Computed values

At the r2SCAN+rVV10 level, Se5Sn6Te in C2/m, #12 shows a shear modulus μ of 27.7 GPa, a tensile modulus of 70.7 GPa, a ν of 0.28, a mass density of 6.20 g/cm3, a bulk modulus −V(∂P/∂V) of 52.5 GPa and an elastic anisotropy index Aᵁ of 3.5. At the hybrid DFT (HSE06) level, CoMg14MnO16 in P4/mmm, #123 shows a theoretical band gap E_g of 3.61 eV. According to DFT (r2SCAN), Ga2HfPd in Pnma, #62 has a bare Drude plasma energy of 1.56 eV, a minimum principal-axis bare plasma energy ħω_p,min of 1.28 eV, an energy of the lowest plasmon mode of 15.25 eV, a solar-weighted absorptance of an optically thick sample of 45 %, a fraction of daylight transmitted by a 10-nm-thick film of 15 % and a hyperbolic spectral bandwidth Δ(ħω) of 0.00 eV. According to DFT (r2SCAN), Ge5La3 in P-62c, #190 has a wavelength of the reflectance dip of 390 nm and a reflectance at the dip of 43 %.